K3(CO3)F in R3m, no. 160 by DFT-r2SCAN => theoretical band gap 4.55 eV
RbIBr2 in C2/m, no. 12 by r²SCAN, of the electrons alone, at long wavelengths => refractive index anisotropy (Δn) 1.014, index of refraction (n) 2.019
KCuS2 in C2/c, no. 15 by DFT-r2SCAN => enthalpy of formation -0.59 eV/atom
Lu2NiSn6 in Cmmm, no. 65 by DFT-r2SCAN => enthalpy of formation -0.39 eV/atom